compound & space group & system & method & remark & result \\
\hline
MoHf$_{15}$C$_{16}$ & R$\bar{3}$m & Mo as a dilute alloying solute & r2SCAN & - & heat of solution of the dopant 0.09 eV; heat of solution of the dopant at saturation 0.48 eV; change of volume by one atom of the dopant -5.6 Å³; binding energy of the dopant with a vacancy 0.45 eV \\
BiNaTeS & P4/nmm & point defect V$_\text{Te}^{×}$ & r²SCAN+rVV10 & - & change of the net moment by a vacancy 0.00 μB \\
Pt$_{8}$V$_{3}$Ti & Amm2 & (111) face & r2SCAN & - & surface energy 2.2 J/m2 \\
Pt$_{3}$Ni$_{2}$ & P$\bar{1}$ & - & r2SCAN & - & shear modulus 84 GPa; Young's modulus 225 GPa \\
Ca14Ti13H2O39 & Pm & - & r2SCAN & - & net moment 0.0 μB/atom \\
Sn$_{7}$Hf$_{5}$O$_{24}$ & P2 & - & G₀W₀@r²SCAN, before the exciton & - & calculated band gap by G0W0, before the exciton 4.63 eV \\
Ir$_{5}$La & Imma & - & r2SCAN & - & spin polarisation of the current, negative for the minority spin 0.00 %; lowest plasma frequency of any direction 2.63 eV; highest plasma frequency of any direction 2.77 eV; resistivity times mean free path 17.7 10⁻¹⁶ Ω m²; resistivity times mean free path, along the best axis 16.7 10⁻¹⁶ Ω m²; resistivity times mean free path, along the worst axis 18.4 10⁻¹⁶ Ω m² \\
TiFe & Pm-3m & - & r2SCAN & - & net moment 0.0 μB/atom \\
Bi$_{2}$Sr$_{4}$S$_{7}$ & R$\bar{3}$m & point defect V$_\text{S}^{×}$ & HSE06+D3 & - & change of the net moment by a vacancy 0.00 μB \\
ZrSc$_{3}$P$_{4}$ & Cmmm & - & r2SCAN & - & net moment 0.0 μB/atom \\
pseudowollastonite-type BaGeO3 & C2/c & - & r2SCAN & - & elongation of the equilibrium shape 1.44; flatness of the equilibrium shape 1.08; share of the equilibrium shape on its main form of face 25 %; mean surface energy of the equilibrium shape 0.62 J/m²; formation energy of a 5 nm particle -2.406 eV per atom; sphericity of the equilibrium shape 0.90 \\
Sc$_{4}$NaN$_{3}$ & R$\bar{3}$m & - & r2SCAN & - & energy of formation -1.6 eV/atom \\
NaSr$_{2}$SO$_{9}$SeH & P3$_{1}$21 & - & r2SCAN & - & mean surface energy of the equilibrium shape 0.37 J/m²; share of the equilibrium shape on its main form of face 41 %; flatness of the equilibrium shape 1; elongation of the equilibrium shape 1.64; sphericity of the equilibrium shape 0.89; formation energy of a 5 nm particle -1.914 eV per atom \\
Dy$_{5}$MoB$_{6}$O$_{18}$ & P$\bar{3}$ & - & HSE06 & 4f levels left out & calculated band gap 4.0 eV \\
BaMg2I6 & P-31m & - & r2SCAN & - & energy of formation -1.5 eV/atom \\
CsRh4Pd4Zn2As4 & P4/mmm & - & r²SCAN+rVV10 & - & bulk modulus 91 GPa \\